Relaxed structures from a DFT study of MeOH adsorbed on GaN(10-10), with one OH on each top Ga and one H on each top N

They can include metastable forms and reference structures, such as a clean host or a free molecule. Learned potentials proposed many of the starting structures, and made any amorphous part.

A slab (CGa48H28N48O13), relaxed in r2SCAN+rVV10 with the first 66 atoms held:
138
Lattice="10.8451 0 0 -4.9375 9.0948 0 0 0 31" pbc="T T F"
H 3.904 1.335 5
H 6.695 2.85 5.001
H -1.358 4.366 5.001
H 1.434 5.881 5.001
H 4.227 7.397 5
H -3.826 8.913 5
O 1.875 0.175 5.474
O 4.667 1.692 5.474
O 7.458 3.207 5.474
O -0.595 4.723 5.474
O 2.197 6.238 5.474
O 4.99 7.754 5.474
H 8.355 1.286 6.27
H 0.302 2.801 6.27
H 3.094 4.317 6.27
H 5.886 5.833 6.27
H -2.167 7.349 6.27
H 0.626 8.865 6.27
Ga 1.416 0.73 7.147
Ga 4.208 2.245 7.147
Ga 7 3.761 7.147
Ga -1.053 5.277 7.147
Ga 1.739 6.793 7.147
Ga 4.531 8.308 7.147
N 8.535 0.926 7.213
N 0.482 2.442 7.213
N 3.275 3.957 7.213
N 6.067 5.473 7.213
N -1.986 6.989 7.213
N 0.806 8.505 7.213
Ga 6.812 0.773 8.089
N 3.098 0.956 8.089
Ga -1.241 2.288 8.089
N 5.89 2.471 8.09
Ga 1.551 3.804 8.089
N -2.163 3.987 8.09
Ga 4.343 5.32 8.089
N 0.629 5.503 8.089
Ga -3.71 6.836 8.089
N 3.421 7.019 8.089
Ga -0.918 8.352 8.089
N -4.632 8.535 8.089
Ga 0.002 0.001 9.917
N 7.124 0.199 9.915
Ga 2.794 1.516 9.917
N -0.929 1.715 9.915
Ga 5.586 3.032 9.918
N 1.863 3.231 9.915
Ga -2.467 4.548 9.918
N 4.656 4.747 9.915
Ga 0.325 6.064 9.917
N -3.397 6.262 9.915
Ga 3.117 7.58 9.917
N -0.605 7.778 9.915
Ga 5.424 0.001 10.837
N 1.702 0.199 10.839
Ga 8.216 1.518 10.838
N 4.494 1.715 10.839
Ga 0.163 3.033 10.837
N 7.285 3.231 10.84
Ga 2.955 4.549 10.837
N -0.767 4.746 10.839
Ga 5.747 6.064 10.838
N 2.025 6.262 10.839
Ga -2.306 7.58 10.837
N 4.817 7.778 10.839
Ga 1.399 0.761 12.67
N 8.519 0.954 12.666
Ga 4.189 2.276 12.672
N 0.468 2.471 12.661
Ga 6.981 3.792 12.672
N 3.265 3.992 12.674
Ga -1.071 5.308 12.668
N 6.046 5.502 12.676
Ga 1.723 6.822 12.671
N -1.999 7.021 12.665
Ga 4.512 8.336 12.671
N 0.793 8.536 12.668
Ga 6.819 0.762 13.587
N 3.098 0.957 13.595
Ga -1.233 2.276 13.58
N 5.888 2.476 13.597
Ga 1.557 3.792 13.581
N -2.162 3.989 13.589
Ga 4.352 5.301 13.615
N 0.628 5.505 13.587
Ga -3.7 6.824 13.581
N 3.424 7.014 13.597
Ga -0.909 8.341 13.585
N -4.631 8.535 13.588
Ga -0.004 0.019 15.41
N 7.128 0.196 15.413
Ga 2.782 1.541 15.422
N -0.925 1.712 15.4
Ga 5.584 3.04 15.429
N 1.857 3.232 15.397
Ga -2.469 4.566 15.413
Ga 0.319 6.078 15.412
N -3.389 6.266 15.405
Ga 3.108 7.593 15.419
N -0.6 7.777 15.411
N 4.659 4.742 15.476
N 1.718 0.171 16.29
Ga 8.241 1.481 16.343
N 4.509 1.68 16.285
Ga 0.178 2.998 16.348
N 7.318 3.196 16.275
N -0.746 4.716 16.286
N 2.038 6.238 16.287
Ga -2.286 7.559 16.34
N 4.833 7.756 16.288
Ga 0.505 9.066 16.348
Ga 2.944 4.513 16.386
Ga 5.779 6.059 16.362
H 1.509 0.516 17.233
H 7.121 3.473 17.239
H -0.941 5.056 17.233
H 1.839 6.568 17.236
H 4.639 8.1 17.234
H 4.39 1.997 17.251
O 8.477 0.838 18.031
O 0.367 2.307 18.021
O -2.074 6.875 18.022
O 0.709 8.417 18.038
O 2.851 3.901 18.087
O 6.19 5.609 18.091
H 9.242 1.259 18.449
H 1.112 2.76 18.448
H 7.026 6.029 18.36
H 3.703 3.723 18.521
H -1.366 7.318 18.506
H 1.45 8.844 18.489
H 5.783 4.152 18.703
O 5.453 3.219 18.8
H 7.047 2.516 19.947
C 5.962 2.64 19.999
H 5.509 1.654 20.105
H 5.703 3.244 20.873

A slab (CGa48H28N48O13), relaxed in r2SCAN+rVV10 with the first 66 atoms held:
138
Lattice="10.8451 0 0 -4.9375 9.0948 0 0 0 31" pbc="T T F"
H 3.904 1.335 5
H 6.695 2.85 5.001
H -1.358 4.366 5.001
H 1.434 5.881 5.001
H 4.227 7.397 5
H -3.826 8.913 5
O 1.875 0.175 5.474
O 4.667 1.692 5.474
O 7.458 3.207 5.474
O -0.595 4.723 5.474
O 2.197 6.238 5.474
O 4.99 7.754 5.474
H 8.355 1.286 6.27
H 0.302 2.801 6.27
H 3.094 4.317 6.27
H 5.886 5.833 6.27
H -2.167 7.349 6.27
H 0.626 8.865 6.27
Ga 1.416 0.73 7.147
Ga 4.208 2.245 7.147
Ga 7 3.761 7.147
Ga -1.053 5.277 7.147
Ga 1.739 6.793 7.147
Ga 4.531 8.308 7.147
N 8.535 0.926 7.213
N 0.482 2.442 7.213
N 3.275 3.957 7.213
N 6.067 5.473 7.213
N -1.986 6.989 7.213
N 0.806 8.505 7.213
Ga 6.812 0.773 8.089
N 3.098 0.956 8.089
Ga -1.241 2.288 8.089
N 5.89 2.471 8.09
Ga 1.551 3.804 8.089
N -2.163 3.987 8.09
Ga 4.343 5.32 8.089
N 0.629 5.503 8.089
Ga -3.71 6.836 8.089
N 3.421 7.019 8.089
Ga -0.918 8.352 8.089
N -4.632 8.535 8.089
Ga 0.002 0.001 9.917
N 7.124 0.199 9.915
Ga 2.794 1.516 9.917
N -0.929 1.715 9.915
Ga 5.586 3.032 9.918
N 1.863 3.231 9.915
Ga -2.467 4.548 9.918
N 4.656 4.747 9.915
Ga 0.325 6.064 9.917
N -3.397 6.262 9.915
Ga 3.117 7.58 9.917
N -0.605 7.778 9.915
Ga 5.424 0.001 10.837
N 1.702 0.199 10.839
Ga 8.216 1.518 10.838
N 4.494 1.715 10.839
Ga 0.163 3.033 10.837
N 7.285 3.231 10.84
Ga 2.955 4.549 10.837
N -0.767 4.746 10.839
Ga 5.747 6.064 10.838
N 2.025 6.262 10.839
Ga -2.306 7.58 10.837
N 4.817 7.778 10.839
Ga 1.396 0.757 12.672
N 8.524 0.958 12.669
Ga 4.19 2.276 12.669
N 0.465 2.47 12.667
Ga 6.982 3.792 12.673
N 3.259 3.987 12.662
Ga -1.074 5.306 12.672
N 6.056 5.506 12.672
Ga 1.721 6.823 12.67
N -2.006 7.018 12.672
Ga 4.514 8.338 12.672
N 0.794 8.536 12.665
Ga 6.823 0.759 13.586
N 3.098 0.957 13.589
Ga -1.233 2.275 13.594
N 5.892 2.47 13.59
Ga 1.558 3.79 13.581
N -2.164 3.99 13.602
Ga 4.349 5.307 13.58
N 0.629 5.503 13.589
Ga -3.702 6.82 13.607
N 3.42 7.021 13.592
Ga -0.908 8.34 13.578
N -4.631 8.533 13.597
Ga -0.007 0.011 15.425
N 7.13 0.201 15.416
Ga 2.784 1.536 15.413
N -0.928 1.713 15.423
Ga 5.577 3.05 15.413
N 1.861 3.23 15.404
Ga -2.476 4.563 15.43
N 4.652 4.74 15.393
Ga 0.321 6.078 15.412
Ga 3.111 7.595 15.42
N -0.595 7.779 15.4
N -3.397 6.262 15.455
N 1.721 0.173 16.284
N 4.511 1.685 16.287
N 7.298 3.203 16.3
Ga 2.973 4.512 16.347
N -0.748 4.721 16.296
N 2.044 6.228 16.287
Ga -2.275 7.566 16.35
N 4.831 7.745 16.29
Ga 0.504 9.072 16.339
Ga 8.231 1.49 16.363
Ga 0.183 3.003 16.354
Ga 5.736 6.024 16.373
H 1.514 0.496 17.234
H 4.305 2.033 17.229
H 7.091 3.545 17.245
H -0.928 5.058 17.247
H 1.847 6.566 17.234
H 4.667 8.081 17.245
O 8.446 0.818 18.044
O 0.429 2.356 18.039
O 3.182 3.822 18.018
O 5.811 5.236 18.013
O 0.715 8.383 18.019
O -1.859 7.058 18.065
H -1.022 7.474 18.337
H 3.96 4.241 18.42
H 9.175 1.256 18.502
H 1.174 2.803 18.465
H 1.422 8.827 18.505
H 6.054 5.913 18.668
H -3.289 7.52 18.885
O 6.593 7.692 19.013
H 0.92 0.466 19.913
C -4.45 8.575 20.111
H 5.32 8.694 20.246
H -4.024 8.169 21.033

A slab (CGa48H28N48O13), relaxed in r2SCAN+rVV10 with the first 66 atoms held:
138
Lattice="10.8451 0 0 -4.9375 9.0948 0 0 0 31" pbc="T T F"
H 3.904 1.335 5
H 6.695 2.85 5.001
H -1.358 4.366 5.001
H 1.434 5.881 5.001
H 4.227 7.397 5
H -3.826 8.913 5
O 1.875 0.175 5.474
O 4.667 1.692 5.474
O 7.458 3.207 5.474
O -0.595 4.723 5.474
O 2.197 6.238 5.474
O 4.99 7.754 5.474
H 8.355 1.286 6.27
H 0.302 2.801 6.27
H 3.094 4.317 6.27
H 5.886 5.833 6.27
H -2.167 7.349 6.27
H 0.626 8.865 6.27
Ga 1.416 0.73 7.147
Ga 4.208 2.245 7.147
Ga 7 3.761 7.147
Ga -1.053 5.277 7.147
Ga 1.739 6.793 7.147
Ga 4.531 8.308 7.147
N 8.535 0.926 7.213
N 0.482 2.442 7.213
N 3.275 3.957 7.213
N 6.067 5.473 7.213
N -1.986 6.989 7.213
N 0.806 8.505 7.213
Ga 6.812 0.773 8.089
N 3.098 0.956 8.089
Ga -1.241 2.288 8.089
N 5.89 2.471 8.09
Ga 1.551 3.804 8.089
N -2.163 3.987 8.09
Ga 4.343 5.32 8.089
N 0.629 5.503 8.089
Ga -3.71 6.836 8.089
N 3.421 7.019 8.089
Ga -0.918 8.352 8.089
N -4.632 8.535 8.089
Ga 0.002 0.001 9.917
N 7.124 0.199 9.915
Ga 2.794 1.516 9.917
N -0.929 1.715 9.915
Ga 5.586 3.032 9.918
N 1.863 3.231 9.915
Ga -2.467 4.548 9.918
N 4.656 4.747 9.915
Ga 0.325 6.064 9.917
N -3.397 6.262 9.915
Ga 3.117 7.58 9.917
N -0.605 7.778 9.915
Ga 5.424 0.001 10.837
N 1.702 0.199 10.839
Ga 8.216 1.518 10.838
N 4.494 1.715 10.839
Ga 0.163 3.033 10.837
N 7.285 3.231 10.84
Ga 2.955 4.549 10.837
N -0.767 4.746 10.839
Ga 5.747 6.064 10.838
N 2.025 6.262 10.839
Ga -2.306 7.58 10.837
N 4.817 7.778 10.839
Ga 1.397 0.756 12.671
N 8.523 0.957 12.668
Ga 4.191 2.277 12.67
N 0.466 2.47 12.666
Ga 6.98 3.792 12.673
N 3.259 3.987 12.661
Ga -1.073 5.307 12.671
N 6.056 5.507 12.675
Ga 1.72 6.824 12.668
N -2.008 7.017 12.676
Ga 4.515 8.338 12.671
N 0.792 8.537 12.665
Ga 6.82 0.762 13.585
N 3.099 0.955 13.588
Ga -1.234 2.277 13.587
N 5.889 2.473 13.596
Ga 1.559 3.791 13.579
N -2.165 3.992 13.596
Ga 4.348 5.307 13.581
N 0.63 5.505 13.588
Ga -3.701 6.816 13.615
N 3.42 7.021 13.587
Ga -0.909 8.339 13.58
N -4.629 8.53 13.597
Ga -0.008 0.014 15.419
N 7.128 0.198 15.412
Ga 2.787 1.534 15.41
N -0.925 1.711 15.413
Ga 5.574 3.057 15.422
N 1.866 3.227 15.4
Ga -2.469 4.556 15.428
N 4.649 4.747 15.397
Ga 0.322 6.081 15.413
Ga 3.11 7.593 15.412
N -0.598 7.781 15.404
N -3.395 6.257 15.476
N 1.717 0.175 16.289
Ga 8.234 1.487 16.348
N 4.509 1.686 16.29
Ga 0.187 2.997 16.343
N 7.3 3.196 16.284
Ga 2.969 4.513 16.348
N -0.736 4.712 16.275
N 2.045 6.232 16.286
N 4.829 7.754 16.286
Ga 0.505 9.074 16.34
Ga 5.734 6.029 16.386
Ga -2.275 7.573 16.363
H 1.523 0.52 17.235
H 4.3 2.031 17.233
H -0.931 4.99 17.239
H 1.85 6.571 17.233
H 4.631 8.083 17.236
H 7.184 3.512 17.251
O 8.438 0.839 18.039
O 0.423 2.353 18.031
O 3.157 3.822 18.021
O 0.715 8.388 18.022
O 5.637 5.424 18.089
O -1.864 7.113 18.089
H 1.187 2.775 18.449
H 3.901 4.276 18.449
H -1.029 7.534 18.361
H 9.179 1.267 18.488
H 6.488 5.238 18.521
H 1.422 8.832 18.508
H -2.276 5.655 18.703
O 8.231 4.725 18.797
H -1.033 4.002 19.951
C -2.118 4.137 19.997
H 8.263 3.157 20.099
H -2.374 4.742 20.871
